Simulation summary

At the r2SCAN level, tetragonal Nb4CoP (space group P4/mcc, #124) shows a density of 8.18 g/cm³, an energy above the lowest-energy combination of other phases of 76 meV/atom, an atomization energy per atom of 6.07 eV per atom and a density of states at the Fermi energy of 0.76 per eV per atom. Experimentally, it has a density of 8.2 g/cm³ (Nb4CoSi type, X-ray density, X-ray diffraction).
According to r2SCAN, monoclinic Na5Pd2Tl5 (space group C2/m, #12) has a density of 7.99 g/cm³, an energy above the lowest-energy combination of other phases of 93 meV/atom, an atomization energy per atom of 2.13 eV per atom and a density of states at the Fermi energy of 0.33 per eV per atom.
At the r2SCAN+U level, triclinic CuNbO3F (space group P-1, #2) shows a density of 4.95 g/cm³ and an energy above the lowest-energy combination of other phases of 13 meV/atom.
According to vdW-DF-cx, CdZnGe2As4 (space group I-4) has a density of 5.43 g/cm³, an energy above the lowest-energy combination of other phases of 8 meV/atom and a density of states at the Fermi energy of 0.00 per eV per atom.
At the r2SCAN+rVV10 level, K2AgTaTe4 (space group Fddd) shows a density of 5.09 g/cm³, an energy above the lowest-energy combination of other phases of -4 meV/atom and an atomization energy per atom of 3.63 eV per atom.
According to vdW-DF-cx, D023-ZrGa3 (space group I4/mmm, #139) has a density of 7.38 g/cm³, an energy above the lowest-energy combination of other phases of -66 meV/atom and a density of states at the Fermi energy of 0.24 per eV per atom.
According to r2SCAN, rhombohedral Tm2MgC (space group R-3m, #166) has a density of 6.94 g/cm³, an energy above the lowest-energy combination of other phases of 7 meV/atom and a density of states at the Fermi energy of 0.50 per eV per atom.
At the r2SCAN level, hexagonal Sc2InTe (space group P6_3/mmc, #194) shows a density of 5.40 g/cm³, an energy above the lowest-energy combination of other phases of 145 meV/atom, an atomization energy per atom of 3.99 eV per atom and a density of states at the Fermi energy of 0.67 per eV per atom.
According to r2SCAN+rVV10, tetragonal ordered Mg0.2Zn0.8Te (space group I-4, #82) has a density of 5.27 g/cm³, an energy above the lowest-energy combination of other phases of 10 meV/atom and an atomization energy per atom of 2.73 eV per atom.
According to r2SCAN+U, tetragonal BaCaCu2O4 (space group P4/mmm, #123) has a density of 5.74 g/cm³ and an energy above the lowest-energy combination of other phases of 36 meV/atom.
At the r2SCAN+rVV10 level, YTh3 (space group Pm-3m) shows a density of 10.28 g/cm³, an energy above the lowest-energy combination of other phases of 67 meV/atom, an atomization energy per atom of 5.78 eV per atom and a density of states at the Fermi energy of 1.25 per eV per atom.
According to r2SCAN+rVV10, monoclinic Cu2MgSiSe2S2 (space group C2, #5) has a density of 4.18 g/cm³, an energy above the lowest-energy combination of other phases of 28 meV/atom and an atomization energy per atom of 4.04 eV per atom.
According to r2SCAN, cubic Nb3Al2N (space group P4_132, #213) has a density of 6.61 g/cm³, an energy above the lowest-energy combination of other phases of -39 meV/atom, an atomization energy per atom of 6.01 eV per atom and a density of states at the Fermi energy of 0.33 per eV per atom. In experiments on Nb3Al2N (P4132), the density is 6.61 g/cm³ (cubic, X-ray density from lattice parameter).
At the rev-vdW-DF2 level, Ca4S3 (space group R-3m) shows a density of 2.39 g/cm³, an energy above the lowest-energy combination of other phases of 42 meV/atom and a density of states at the Fermi energy of 0.24 per eV per atom.
According to r2SCAN+U, sarcopside-type Fe3(PO4)2 has a density of 3.91 g/cm³ and an energy above the lowest-energy combination of other phases of -26 meV/atom. Measurements on Fe3(PO4)2 (P21/c) find a density of 3.94 g/cm³ (sarcopside, calculated from X-ray cell).
According to r2SCAN, monoclinic Fe4GeAs3 (space group Pm, #6) has a density of 7.74 g/cm³, an energy above the lowest-energy combination of other phases of 59 meV/atom, an atomization energy per atom of 3.94 eV per atom and a density of states at the Fermi energy of 0.49 per eV per atom.
According to r2SCAN, monoclinic Ta6SiC3 (space group P2_1/m, #11) has a density of 14.09 g/cm³, an energy above the lowest-energy combination of other phases of 187 meV/atom, an atomization energy per atom of 8.04 eV per atom and a density of states at the Fermi energy of 0.37 per eV per atom.
According to r2SCAN+rVV10, beta-CdC2O4 has a density of 4.16 g/cm³, an energy above the lowest-energy combination of other phases of 88 meV/atom and an atomization energy per atom of 5.33 eV per atom.
At the r2SCAN level, tetragonal Cu2MgSnTe4 (space group I-42m, #121) shows a density of 5.41 g/cm³, an energy above the lowest-energy combination of other phases of 24 meV/atom and an atomization energy per atom of 3.11 eV per atom.
At the r2SCAN+rVV10 level, monoclinic PbS3 (space group P2_1/m, #11) shows a density of 4.73 g/cm³, an energy above the lowest-energy combination of other phases of 82 meV/atom and an atomization energy per atom of 3.34 eV per atom.
According to r2SCAN+rVV10, orthorhombic K2ZnSe2 (space group Ibam, #72) has a density of 3.49 g/cm³, an energy above the lowest-energy combination of other phases of -46 meV/atom and an atomization energy per atom of 3.01 eV per atom.
According to r2SCAN+rVV10, tetragonal ordered Ga0.2Al0.8Sb (space group I-4, #82) has a density of 4.50 g/cm³, an energy above the lowest-energy combination of other phases of 2 meV/atom and an atomization energy per atom of 3.43 eV per atom.
At the r2SCAN level, Ti2As3Se (space group P4mm) shows a density of 6.37 g/cm³, an energy above the lowest-energy combination of other phases of 114 meV/atom, an atomization energy per atom of 4.16 eV per atom and a density of states at the Fermi energy of 0.29 per eV per atom.
According to r2SCAN, cubic BaSrDySbO6 (space group F-43m, #216) has a density of 6.83 g/cm³ and an energy above the lowest-energy combination of other phases of 28 meV/atom.
According to r2SCAN, monoclinic ordered Y2Te0.5S2.5 (space group C2/m, #12) has a density of 3.86 g/cm³, an energy above the lowest-energy combination of other phases of 125 meV/atom and an atomization energy per atom of 5.52 eV per atom.
At the vdW-DF-cx level, triclinic SbTeSe3 (space group P-1, #2) shows a density of 6.00 g/cm³, an energy above the lowest-energy combination of other phases of 62 meV/atom and a density of states at the Fermi energy of 0.17 per eV per atom.
According to r2SCAN, rhombohedral NaBaY(BO3)2 (space group R-3, #148) has a density of 4.11 g/cm³, an energy above the lowest-energy combination of other phases of 12 meV/atom and an atomization energy per atom of 6.35 eV per atom.
At the r2SCAN+U level, monoclinic LiCrGe2O6 (space group C2/c, #15) shows a density of 4.47 g/cm³ and an energy above the lowest-energy combination of other phases of 43 meV/atom.
At the r2SCAN level, hexagonal Ni7B3 (space group P6_3mc, #186) shows a density of 8.23 g/cm³, an energy above the lowest-energy combination of other phases of 15 meV/atom, an atomization energy per atom of 5.37 eV per atom and a density of states at the Fermi energy of 0.48 per eV per atom.
According to r2SCAN+U+rVV10, hexagonal K3Mo2Br9 (space group P6_3/m, #176) has a density of 3.90 g/cm³ and an energy above the lowest-energy combination of other phases of -5 meV/atom.
At the r2SCAN+rVV10 level, rhombohedral Ho3Mg8 (space group R-3m, #166) shows a density of 4.28 g/cm³, an energy above the lowest-energy combination of other phases of 18 meV/atom and a density of states at the Fermi energy of 0.48 per eV per atom.
At the optB86b-vdW level, orthorhombic (NO2)PtF6 (space group Cmmm, #65) shows a density of 4.50 g/cm³ and an energy above the lowest-energy combination of other phases of -78 meV/atom.